Simulation summary

Q: What does LC-ωPBE-D3(BJ)/SMD//B3LYP-D4 give for the aqueous cleavage of the Si-Si bond of SiH2(OH)-SiH2SiH3 (a cluster model of silicon) by F⁻ (3 further explicit waters, etchant at 1 mol/L, associative path) (remark: this method missed its lab check; the change with temperature is unreliable)?
A: The log₁₀(k_TST/s⁻¹) per bond (80 °C, [etchant] = 1 M) is 0.7.

Q: What does ωB97M-V/C-PCM//B3LYP-D4 give for the aqueous reaction between HF and Si(CH2SiH3)2(OH)-CH2SiH3 (a cluster analogue of SiC or SiCO) that breaks the Si–C linkage (3 further explicit waters, etchant at 1 mol/L, dissociative path) (remark: this method missed its lab check; the change with temperature is unreliable)?
A: The log₁₀(k_TST/s⁻¹) per bond (80 °C, [etchant] = 1 M) is -11.5.

Q: What does LC-ωPBE-D3(BJ)/SMD//B3LYP-D4 give for the H2O2-induced oxidation in water of the Si–Ge linkage in a Si(GeH3)3–GeH3 cluster representing SiGe (3 further explicit waters, etchant at 1 mol/L, multistep oxidation) (remark: this method missed its lab check; the change with temperature is unreliable; ωB97M-V's barriers for Ge and SiGe are far above those from measured etch rates)?
A: The log₁₀(k_TST/s⁻¹) per bond (80 °C, [etchant] = 1 M) is -11.8.

Task: estimate the r2SCAN-D4/SMD//B3LYP-D4 result for HF2⁻-induced Ge–O bond breaking in the oxidized-SiGe model compound GeF3-OSiH3 in water (3 further explicit waters, etchant at 1 mol/L, associative path) (remark: this method missed its lab check; the change with temperature is unreliable).
Answer: log₁₀(k_TST/s⁻¹) per bond (80 °C, [etchant] = 1 M) 5.6

Q: What does r2SCAN-D4/SMD//B3LYP-D4 give for the aqueous oxidation of the Ge-Si bond of GeF3-SiH3 (a cluster model of SiGe) by HO2⁻ (3 further explicit waters, etchant at 1 mol/L, multistep oxidation) (remark: this method missed its lab check; the change with temperature is unreliable; ωB97M-V's barriers for Ge and SiGe are far above those from measured etch rates)?
A: The log₁₀(k_TST/s⁻¹) per bond (80 °C, [etchant] = 1 M) is 8.4.

Task: estimate the PBE0-D3(BJ)/SMD//B3LYP-D4 result for the oxidation of the Si–Ge bond in the SiGe cluster model SiF3-GeH3 by HO2⁻ in water (3 further explicit waters, etchant at 1 mol/L, multistep oxidation) (remark: this method missed its lab check; the change with temperature is unreliable; ωB97M-V's barriers for Ge and SiGe are far above those from measured etch rates).
Answer: log₁₀(k_TST/s⁻¹) per bond (80 °C, [etchant] = 1 M) 8.2

Task: estimate the LC-ωPBE-D3(BJ)/SMD//B3LYP-D4 result for the HF2⁻ pathway for Si–O cleavage of the SiO_xN_y model cluster Si(NHSiH3)(OSiH3)(OH)-OSiH3 in water (3 further explicit waters, etchant at 1 mol/L, associative path) (remark: this method missed its lab check; the change with temperature is unreliable).
Answer: log₁₀(k_TST/s⁻¹) per bond (80 °C, [etchant] = 1 M) 3.7

Q: What does LC-ωPBE-D3(BJ)/SMD//B3LYP-D4 give for the breaking of the Si-N bond in a cluster model of SiCN, Si(CH3)3-NHSiH3, on reaction with F⁻ in the aqueous phase (3 further explicit waters, etchant at 1 mol/L, direct path with no adduct) (remark: this method missed its lab check; the change with temperature is unreliable; ωB97M-V's Si-N barriers are far below those from measured etch rates)?
A: The log₁₀(k_TST/s⁻¹) per bond (80 °C, [etchant] = 1 M) is -5.0.